First-principles data

r²SCAN predicts that a (010)-oriented film of IrPt (approx. thickness 8 Å, Ag instead of the outermost Ir) has an electronic density of states near the Fermi level (within about 0.2 eV) of 0.985 states/eV per atom. PET-MAD-S 1.6 (machine-learned potential) predicts that a two-dimensional crystal of HfSnS2Se2 [#10] (1L nanosheet) (remark: doubtful: it includes the strain energy of another functional's geometry) has a ΔEf of -1.04 eV per atom. r²SCAN gives a neutral gallium-on-indium antisite defect (Ga_In) (site 2 of 3) in In3Ga2AlN6 [#8] (supercell of 36 atoms) a calculated largest spacing between adjacent energy levels near the Fermi level of 1.104 eV and a calculated occupied-unoccupied gap of 1.104 eV. vdW-DF gives nitrogen-site oxygen (O_N) (site 1 of 2) in BN [#187] (1 in every 18 substituted) a total spin magnetic moment of the cell of 1 Bohr magnetons and a maximum site-projected spin moment of 0.134 Bohr magnetons. GGA-PBE gives the (10-10) hexagonal FeGe surface (14.3 Å thick film) an electronic density of states near the Fermi level (within about 0.2 eV) of 0.676 states/eV per atom, a spin polarization around the Fermi energy of -35.86 % and a maximum site-projected spin moment of 2.081 Bohr magnetons. GGA-PBEsol gives a neutral Cr vacancy (site 1 of 2) in MoCr3B4 [Amm2] (24-atom cell) an average outward displacement of the defect's nearest neighbors of -0.028 Å and a maximum host-atom displacement Δr_max of 0.057 Å. LDA gives a neutral hafnium vacancy (V_Hf) in HfNbN2 [#164] (pure-element reservoirs, 32-atom supercell) a ΔEf of 3.41 eV. GGA-PBEsol gives the (110) RuNiAgAl2 surface [#107] (8.4 Å thick film) a surface energy γ of 1.90 J/m^2. r²SCAN gives Al2PAs [#166] an electronic density of states near the Fermi level (within about 0.2 eV) of 0.283 states/eV per atom and a ⟨vF⟩ of 7.066 10⁵ m/s. GGA-PBEsol gives a two-dimensional crystal of Ti2SnS3Se3 a ΔEf of -0.88 eV per atom. GGA-PBE predicts that a neutral Si vacancy in GeSi2N4 [I-42d] (28-atom cell) has an average outward displacement of the defect's nearest neighbors of 0.114 Å and a maximum host-atom displacement Δr_max of 0.165 Å. HSE06@PBE gives the (11-20) MgCdTe2 surface [#160] (6.9 Å thick film) a calculated energy band gap of 2.59 eV. MACE-MPA-0 (machine-learned potential) gives zinc-site gold (Au_Zn) (site 2 of 2) in Zn2InAl3O8 [#8] (1 in every 4 substituted) an energy of substitution of 4.59 eV. MACE-MPA-0+D3(BJ) (machine-learned potential) gives LiCuHf2Se5 [Cmcm] a θD^el of 222.2 K. GGA-PBEsol predicts that ScGaY2N4 [#6] has a me* of 0.40 mₑ. GGA-PBE predicts that Al4As3P [#215] has a ΔEf of -0.52 eV per atom. GGA-PBE predicts that BaSrHf2O6 [#121] has an average high-frequency dielectric constant of 4.508, a long-wavelength refractive index n∞ averaged over polarisation directions of 2.123 and a birefringence (ne − no) of 0.020. GGA-PBE gives the (001) surface of LiInO2 [I41/amd] (4.8 Å film) an ionisation energy of 5.29 eV. GGA-PBE gives Ni2ZnCu [#225] (remark: doubtful) an electronic density of states near the Fermi level (within about 0.2 eV) of 0.278 states/eV per atom. rev-vdW-DF2 gives a two-dimensional crystal of H2CoO2 [#164] (1L nanosheet) a spin polarization around the Fermi energy of -99.52 % and a maximum site-projected spin moment of 2.606 Bohr magnetons. GGA-PBEsol predicts that a neutral Mn vacancy in Mn2OS [R-3m] (28-atom cell) (remark: not the ground state) has an average outward displacement of the defect's nearest neighbors of 0.105 Å and a maximum host-atom displacement Δr_max of 0.201 Å. HSE06@PBE gives the (010) CdHg2Zn2Te5 surface [#8] (6.6 Å thick film) a calculated minimum direct band gap of 2.045 eV. PW91 gives a (110) film of NiFe (about 9 Å thick ({100} on the underlying cubic axes), with Al for the outermost Fe) (remark: doubtful) a spin polarization around the Fermi energy of -36.33 %. HSE06@PBE gives La3AgGeS7 [#173] a calculated largest spacing between adjacent energy levels near the Fermi level of 3.385 eV and a calculated occupied-unoccupied gap of 3.385 eV. In the lab, it shows a band gap of 2.5 eV (hexagonal).